r²SCAN gives V_O^× (site 3 of 4) in Sn6GeO8 in P63mc (30-atom cell, from the pure elements) a formation energy E_f of 3.93 eV. r2SCAN+rVV10 predicts that a neutral Nb vacancy in Nb2CSe2 in P-3m1 (35-atom cell, from the pure elements) has a formation energy E_f of 5.72 eV. r2SCAN+SOC gives a neutral Pd vacancy in Pd2Au in I4/mmm (27-atom cell, Pd-rich) a formation energy E_f of 1.22 eV. r²SCAN predicts that K_i^× in Cu3AsS4 in P-43m (32-atom cell, from the pure elements) has a formation energy E_f of 1.14 eV. GGA-PBEsol gives Hf_Ga^× in Ga2Au2HfLa in Amm2 (24-atom cell, from the pure elements) a formation energy E_f of 2.00 eV. GGA-PBEsol predicts that a neutral Au-on-V antisite in V6AuSi in Pm-3 (32-atom cell, from the pure elements) has a formation energy E_f of 0.46 eV. GGA-PBEsol predicts that a neutral O vacancy in Ti6NO in P-31c (64-atom cell, from the pure elements) has a formation energy E_f of 6.12 eV. r2SCAN-L predicts that S_Ga^× in Ga2Mg2S5 in P-3m1 (36-atom cell, from the pure elements) (remark: doubtful: it includes the strain energy of another functional's geometry) has a formation energy E_f of 3.76 eV. r²SCAN predicts that a neutral C-on-N antisite (site 1 of 3) in Ta4WC2N3 in Cm (30-atom cell, from the pure elements) has a formation energy E_f of 2.14 eV. GGA-PBEsol predicts that a neutral Al vacancy (site 1 of 2) in Ga3Al4N7 in C2/m (42-atom cell, from the pure elements) (remark: doubtful) has a formation energy E_f of 7.14 eV. r2SCAN+D3(BJ)-ATM gives V_Mo^× in Mo2WS6 in Cm (36-atom cell, from the pure elements) (remark: doubtful: it includes the strain energy of another functional's geometry) a formation energy E_f of 7.25 eV. GGA-PBEsol gives Cu_Mg^× in CuMgP in F-43m (24-atom cell, from the pure elements) a formation energy E_f of 1.12 eV.